Computed values

1. bare (0001) face of ruthenium, tetrakis(dimethylamido)hafnium adsorbed on a full inhibitor layer of benzaldehyde (bound by benzaldehyde → C7H5O* + ½ H2; 2.5 per nm²), 1.57 nm² of surface per supercell: optB88-vdW//r²SCAN+rVV10 (remark: not checked against measurements) adsorption energy of the intact molecule, negative when bound -1.10 eV
2. bare W(110), WOCl4 adsorbed, 1.13 nm² cell: r²SCAN+rVV10 (remark: the adsorbed molecule has a nearly broken bond) adsorption energy of the intact molecule, negative when bound -5.27 eV
3. amorphous Si3N4 with 4.3 NH2 and 4.3 NH per nm², (cyclopentadienyl)tris(dimethylamido)hafnium adsorbed on a full inhibitor layer of CF3COOH (bound by CF3COOH + NH2* → C2O2F3* + NH3; 3.4 per nm²), 1.16 nm² cell: optB88-vdW//r²SCAN+rVV10 (remark: not checked against measurements; one patch of a glass that a learned potential made; the slab has a lower form) adsorption energy of the intact molecule, negative when bound -1.05 eV
4. bare TiN(100) slab, RuO4 adsorbed on a full inhibitor layer of 1,3-dimethylimidazol-2-ylidene (bound by IMe → C5H7N2* + ½ H2; 3.4 per nm²), less one molecule per cell,, 1.78 nm² of surface per supercell: rev-vdW-DF2//r²SCAN+rVV10 (remark: not checked against measurements; its electronic state is in doubt) adsorption energy of the intact molecule, negative when bound -6.17 eV
5. amorphous SiO2 with 4.1 OH/nm², HfCl4 adsorbed on a full inhibitor layer of butanoic acid (bound by nPrCOOH + OH* → C4H7O2* + H2O; 3.4 per nm²), 1.45 nm² of surface per supercell: rev-vdW-DF2//r²SCAN+rVV10 (remark: not checked against measurements; one patch of a glass that a learned potential made; the slab has a lower form) adsorption energy of the intact molecule, negative when bound -1.37 eV
6. amorphous Al2O3 with 7.2 OH/nm², GeCl4 adsorbed, 1.11 nm² of surface per supercell: HSE06-D3(BJ)//r²SCAN+rVV10 (remark: not checked against measurements; includes a surface proton's move; one patch of a glass that a learned potential made; the slab has a lower form) adsorption energy of the intact molecule, negative when bound -1.02 eV
7. amorphous HfO2 with 6.7 OH/nm², (cyclopentadienyl)tris(dimethylamido)hafnium adsorbed on a full inhibitor layer of isopropanol (bound by iPrOH + OH* → C3H7O* + H2O; 5.0 per nm²), 1.19 nm² of surface per supercell: ωB97M-V//r²SCAN+rVV10 (remark: not checked against measurements; one patch of a glass that a learned potential made) adsorption energy of the intact molecule, negative when bound -0.89 eV
8. bare (110) face of molybdenum, Mo(C6H6)2 adsorbed on a full inhibitor layer of aniline (bound by aniline → C6H6N* + ½ H2; 2.6 per nm²), less one molecule per cell,, 1.54 nm² of surface per supercell: r²SCAN+rVV10 (remark: not checked against measurements; a structure isn't fully relaxed) adsorption energy of the intact molecule, negative when bound -1.59 eV